First-principles data

crystal & symmetry & case & method & remark & result \\
\hline
Ag$_{3}$Pt$_{2}$ & P2/m & neutral interstitial C (C$_{i}$), 40-atom supercell & r2SCAN+SOC & - & DOS within ~0.4 eV of E$_{F}$ 0.412 states/eV per atom \\
Cr$_{2}$Mn$_{3}$Ti$_{3}$ & R-3m & - & PBEsol & - & DOS within ~0.4 eV of E$_{F}$ 0.995 states/eV per atom; mixing enthalpy with respect to Im-3m Ti$_{3}$Cr$_{5}$ and Im-3m Ti$_{3}$Mn$_{5}$ -65.06 meV per atom \\
Ba3ScO & Pm-3m & - & LAK & - & DOS within ~0.4 eV of E$_{F}$ 1.433 states/eV per atom \\
Nb4O5 & P42/nmc & Cu substituting for Nb, 1 in 16 & r2SCAN & - & DOS within ~0.4 eV of E$_{F}$ 0.310 states/eV per atom \\
LaYPS & R3m & - & MS-PBEl & - & DOS within ~0.4 eV of E$_{F}$ 0.346 states/eV per atom \\
RhIr$_{2}$W & Amm2 & neutral antisite Rh on the W sublattice (Rh$_{W}$) (site 2 of 2), 32-atom supercell & HSE06 & - & DOS within ~0.4 eV of E$_{F}$ 0.575 states/eV per atom \\
Ru$_{2}$Ca$_{2}$BC & P4mm & - & r2SCAN & - & DOS within ~0.4 eV of E$_{F}$ 0.620 states/eV per atom; Hill-averaged shear modulus G$_{H}$ 31.60 GPa; VRH Young's modulus 72.04 GPa; mixing enthalpy with respect to P4/nmm CaRuB and P4/nmm CaRuC -4.209 meV per atom; longitudinal acoustic velocity (polycrystalline average) 4.211 km/s; polycrystalline shear wave velocity 2.725 km/s \\
OsHfAs & P31m & neutral vacancy on the Hf sublattice (V$_{Hf}$), 27-atom supercell & PBEsol & - & DOS within ~0.4 eV of E$_{F}$ 0.384 states/eV per atom \\
Ga$_{3}$BN$_{2}$As$_{2}$ & Cm & - & r2SCAN & - & DOS within ~0.4 eV of E$_{F}$ 0.050 states/eV per atom \\
Mn$_{4}$YLaSi$_{4}$ & P4/mmm & - & LDA & - & DOS within ~0.4 eV of E$_{F}$ 0.667 states/eV per atom; degree of spin polarisation around E$_{F}$ -22.71 %; largest single-site spin moment (m$_{max}$) 2.256 μ_B \\
TaHf$_{2}$Se$_{6}$ & - & neutral vacancy on the Hf sublattice (V$_{Hf}$) in a sheet, 27-atom supercell & LDA & doubtful & DOS within ~0.4 eV of E$_{F}$ 0.321 states/eV per atom \\
NbZr$_{2}$Hf$_{2}$S$_{10}$ & P3m1 & I dopant on a S site (I$_{S}$) (site 4 of 10), on 1 of 30 sublattice sites & HISS & - & DOS within ~0.4 eV of E$_{F}$ 0.234 states/eV per atom \\
Sn$_{8}$Cu$_{7}$Au & P2/m & neutral interstitial H (H$_{i}$), 32-atom supercell & HSE06 & - & DOS within ~0.4 eV of E$_{F}$ 0.274 states/eV per atom \\
CoZn$_{5}$Ti$_{6}$N$_{2}$ & Cm & two dopants in close proximity & vdW-DF3-opt2 & - & DOS within ~0.4 eV of E$_{F}$ 0.741 states/eV per atom \\
Ti6InBi & Pm-3 & neutral In vacancy, 32-atom cell & vdW-DF-cx & - & DOS within ~0.4 eV of E$_{F}$ 1.583 states/eV per atom \\
BiAu$_{3}$Ca$_{2}$ & P6/mmm & Mg dopant on a Ca site (Mg$_{Ca}$) (next to 8 Au, 4 Bi and 2 Ca), 12.5% Mg doping & PBEsol & doubtful & DOS within ~0.4 eV of E$_{F}$ 0.376 states/eV per atom \\